Within CCSD(T)//ωB97X-D3(BJ), the dissociative (e,2e) reaction of gas-phase TeBr leading to Br⁺ and atomic Te (remark: not checked against measurements) is found to have a thermodynamic threshold energy at 0 K of 13.80 eV.
A Zn atom (neighbours O at 1.96, 1.96 and 2.15 Å; H at 1.73 Å; nearest metal Zn at 2.63 Å; 1.73 Å from the defect) at an O vacancy holding one H (charge +1; as H on metal; the missing O was bonded to 2 In and 1 Ga; nearest metals Ga at 1.9 Å, In at 2.4 Å, In at 2.9 Å, Zn at 3.3 Å and Zn at 4.0 Å) in low-density amorphous InGaZnO$_4$ (4.75 g/cm³) was studied in r2SCAN ΔSCF (remark: not checked against measurements; a learned potential made the glass; without the cell's charged background, about 0.2 eV higher per unit of positive charge), where its Zn 2p XPS binding energy shift vs. the mean over Zn atoms in the defect-free film equals 0.60 eV.
Within HSE06, a vacancy of Hf next to a vacancy of O in HfO2 (Pca21) (charge -1, spin 1/2, on the O site with 3 Hf at a mean 2.10 Å, about C1 symmetry, nucleus: O with 3 Hf at 2.09 to 2.10 Å, 2.71 Å from the atom with the most spin) (remark: this charge is never the stable one; the electron may be partly the host's own) is found to have a ¹⁷O Fermi contact term of -5.32 MHz, a uniaxial hyperfine constant b of the oxygen-17 nucleus (A∥ = a + 2b) of -3.60 MHz, an e²qQ/h for ¹⁷O of 1.39 MHz, a quadrupole asymmetry parameter of 0.55, a site spin magnetisation (Voronoi-cell integration) of 0.019 electrons and an atomic s spin population ρ$_s$ (PAW sphere) of 0.001 electrons.
Within scalar-relativistic MP2, an isolated pair of neutral In and Sb atoms (lowest electronic state found, classical scattering by the repulsive part of the potential, by centre-of-mass energy) (remark: not checked against measurements) is found to have a momentum-transport cross section for collisions at 100 eV of 5.42 Å².
the isolated neutral Ti–La diatomic system (lowest electronic state found, head-on collision, by centre-of-mass energy) was studied in scalar-relativistic CCSD(T) (remark: not checked against measurements), where its distance of closest approach at 30 eV equals 1.400 Å, its distance of closest approach at 100 eV equals 1.114 Å, its distance of closest approach at 300 eV equals 0.863 Å, its distance of closest approach at 1000 eV equals 0.612 Å and its distance of closest approach at 3000 eV equals 0.4344 Å.
Within HSE06 on r2SCAN+rVV10 geometries, Ti-doped tetragonal ZrO$_2$ (P42/nmc) with 9.38% of the cation sites substituted (stress-free, one quasi-random Zr29Ti3O64 cell) (remark: not checked against measurements) is found to have an E$_{HOMO}$ − E$_{HOMO}$(polar Pca2_1 phase), anion-aligned of -0.11 eV and a ΔE$_{CBM}$ vs polar Pca21 phase (anion alignment) of 0.30 eV.
Within harmonic transition-state theory on rev-vdW-DF2, the reaction Ni(Cp)* + H* → Ni* + CpH* on Ni/Si-terminated NiSi(111) (remark: this method missed its lab check on barriers; the saddle is only one stage's, and another may be higher; DFT didn't follow the whole path) is found to have a common logarithm of the rate constant of the forward reaction in s⁻¹ per site, at 200 °C and unit coverages of -2.1, a common logarithm of the rate constant of the forward reaction in s⁻¹ per site, at 300 °C and unit coverages of 0.6, a common logarithm of the rate constant of the forward reaction in s⁻¹ per site, at 400 °C and unit coverages of 2.5 and a base-10 logarithm of the per-site reverse rate constant in s⁻¹ at 300 °C and unit coverages of 3.7.
Within r2SCAN+rVV10, P on S's site beside a vacancy of S across the layer in free-standing monolayer 2H-MoS2 (remark: not checked against measurements) is found to have a binding energy E$_b$ for neutral pair from neutral constituents (positive if bound) of 0.21 eV.
Within transition-state theory on r2SCAN+rVV10, the reaction [S]* + Ru(tmm)(CO)3 → [S]Ru(tmm)(CO)2* + CO (Ru(tmm)(CO)3 = tricarbonyl(trimethylenemethane)ruthenium) at a full inhibitor layer of butanethiol (bound by BuSH → C4H9* + S* + ½ H2; 2.7 per nm²), less one molecule per cell, on W(110) (clean surface) (1.48 nm² cell, gas at 10 Pa) (remark: not checked against measurements; a lower path may exist; an upper limit; from a constrained structure, not a true saddle; the top may be a constrained point on the way into the layer; with estimated vibrations) is found to have a log₁₀ of the Arrhenius prefactor for the surface reaction starting from the adsorbed state, in s⁻¹, at 250 °C of 13.5 and a log10 of the rate constant from the adsorbed state in s⁻¹ at 250 °C of -20.1.
Substitutional N adjacent to substitutional N in carbon (Fd$\bar{3}$m, cubic) (charge 0, atom: N with 3 C at 1.44 to 1.45 Å, part of the defect) was studied in r2SCAN ΔSCF (remark: such values missed their lab check), where its N 1s core-level shift with respect to N_C in the +1 charge state equals -4.21 eV, its initial-state N 1s binding-energy shift with respect to the N_C defect with charge +1 equals -4.92 eV and its final-state component of the N 1s CLS (vs. N_C with q = +1) equals 0.71 eV.
Ru(dmbd)(CO)3 adsorbed on Ru(0001) precovered with 10.1 H per nm² (1.59 nm² cell, dmbd: 2,3-dimethylbutadiene) was studied in RPBE//rev-vdW-DF2 (remark: the same calculation in rev-vdW-DF2 missed its lab check on clean surfaces; a ligand is bound by another atom than usual; an adsorbed state may be short-lived; the search may have missed a lower arrangement of the layer), where its change in E$_{ads}$ with respect to the pristine surface (positive = less strongly bound) equals 0.65 eV.
the CH$_2$NCH* → CH$_2$NC* + H* step on the Ni-terminated δ-Ni$_2$Si(100) slab (axes b < a < c) was studied in optB88-vdW//rev-vdW-DF2 (remark: the same calculation in rev-vdW-DF2 missed its lab check), where its forward barrier E$_a$,fwd, referenced to the adsorbed reactant equals 1.01 eV.
the (100) surface of tetragonal (P42/nmc) ZrO2 (indexed on the primitive cell, with water at a chemical potential of -1.5 eV from a free molecule's energy at 0 K, lowest termination found) was studied in r2SCAN+rVV10 (remark: this method missed its lab check), where its surface energy equals 1.58 J/m².
the isolated neutral Sb–Ta diatomic system (lowest electronic state found, classical scattering by the repulsive part of the potential, Ta striking Sb at rest, by laboratory energy) was studied in scalar-relativistic r2SCAN (remark: not checked against measurements), where its nuclear stopping cross-section S$_n$(E) at E = 249 eV equals 674 eV Å², its nuclear stopping cross-section S$_n$(E) at E = 746 eV equals 1300 eV Å², its nuclear stopping cross-section S$_n$(E) at E = 2486 eV equals 2470 eV Å² and its nuclear stopping cross-section S$_n$(E) at E = 7458 eV equals 4180 eV Å².
Sb on As's site at the extrinsic stacking fault on (111) in GaAs (F-43m) (charge 0) was studied in r2SCAN (VASP) (remark: not checked against measurements; no larger than its uncertainty), where its change in the fault energy per 1% of sites (of the As sites, estimated for a dilute random solution) equals -0.1 mJ/m².
An O atom (bonded to 1 In, 1 Ga and 2 Zn; 3.09 Å from the defect) at an O vacancy (charge +2; the missing O was bonded to 2 In and 2 Zn; nearest metals In at 2.4 Å, Zn at 2.5 Å, Zn at 2.5 Å, In at 2.7 Å and Zn at 3.0 Å) in amorphous oxide with a metal composition of In:Ga:Zn = 5:1:3 was studied in r²SCAN (remark: not checked against measurements; a learned potential made the glass; without the cell's charged background, about 0.2 eV higher per unit of positive charge; with the core hole its sign may differ), where its O 1s XPS binding energy shift (initial-state approximation) referenced to the mean of all O sites in the defect-free film equals 0.50 eV and its initial-state contribution to the O 1s binding energy shift, referenced to the same atom with no defect present equals 0.33 eV.
the reaction TiI$_2$(g) + e⁻ → TiI⁺(g) + I⁻(g) + e⁻ was studied in r2SCAN-D4//ωB97X-D3(BJ) (remark: not checked against measurements), where its thermodynamic threshold energy at 0 K equals 7.46 eV.
A free-standing [100] nanowire (d = 1.17 nm) of ruthenium monoaluminide (Pm$\bar{3}$m, cubic) (24 atoms per repeat, as Al12Ru12) was studied in PBEsol on rescaled r2SCAN geometries (remark: not checked against measurements), where its E − E$_{bulk}$ per atom at 0 K equals 0.803 eV per atom and its excess energy per unit nominal surface area at 0 K equals 2.84 J m-2.
wurtzite Al$_{0.67}$Sc$_{0.33}$N:Si with 12.5% cation-site substitution and 4.17% of cation sites vacant for charge compensation (stress-free, one quasi-random Al24Sc16Si6N48 cell, uniform polarization reversal through the layered hexagonal structure) was studied in r²SCAN (remark: not checked against measurements), where its energy barrier to polarisation reversal, ΔE$_b$ equals 137.1 meV per formula unit, its energy of the switched state referenced to the as-built state, dopants staying on the same sites equals -2.1 meV per formula unit and its c-axis spontaneous polarization, half the polarization change on switching equals 110.6 μC cm⁻².
Within HSE06 on r2SCAN+rVV10 geometries, polar orthorhombic (Pca21) Hf$_{0.5}$Zr$_{0.5}$O$_2$ with Sc on 6.25% of the cation sites and compensating vacancies on 1.56% of the O sites ((001) film at -3% biaxial strain, one quasi-random Hf15Zr15Sc2O63 cell, uniform polarization reversal with oxygen crossing the cation planes, through Pbcm) (remark: not checked against measurements) is found to have an energy barrier to polarisation reversal, ΔE$_b$ of 126.2 meV per formula unit.
The Au interstitial in β-trisilicon tetranitride (charge -2, spin 1/2, about Cs symmetry, nucleus: N with 4 Si at 1.76 to 2.05 Å, 1.88 Å from the atom with the most spin) was studied in r2SCAN on HSE06 geometries (remark: this charge is never the stable one), where its e²Qq/h (¹⁴N) equals -0.79 MHz and its site spin magnetisation (Voronoi-cell integration) equals 0.131 electrons.
Within r2SCAN+rVV10, the reconstructed hydroxylated (0001) surface of hexagonal La$_2$O$_3$ with 10.0 of its OH groups per nm² replaced by chlorine (1.20 nm² cell) (remark: a rebuilt layer, which a real surface needn't reach; from a provisional projection) is found to have a mean ICOHP per Cl–La bond for added Cl coordinated to 3 La and lying more than 0.6 Å below at least one of them of -1.96 eV and an average Cl-La bond order (ICOBI) for added Cl bonded to 3 La (at least one of them more than 0.6 Å above the Cl) of 0.29.
Within optB88-vdW//rev-vdW-DF2, the reaction of adsorbed Ir(CH$_2$CHCH$_2$) with adsorbed O to give adsorbed Ir and adsorbed CH$_2$CH(CH$_2$)O on the (211) surface of iridium (remark: the same calculation in rev-vdW-DF2 missed its lab check; the saddle is only one stage's, and another may be higher; DFT didn't follow the whole path) is found to have a reaction barrier referenced to the separately adsorbed reactants of 2.44 eV.
Within r2SCAN+rVV10, a gain peak (mostly the Si-H stretch of SiH bonded to three Si) in the infrared difference spectrum (after less before, reacting groups only, field normal to the surface, 20 cm-1 line width) of the step Si-H* + HfI4 → Si-HfI3* + HI on Si(100)-(2×1):H with one H bonded to each Si of every dimer (1.2 nm² cell) (remark: not checked against measurements; this method's intensities are noisy on Si and Ge, and weak ones by twofold or more; the product may have lower forms) is found to have a per-cell gain in infrared absorption intensity, given as that of one equally tall line of 5.0 km/mol.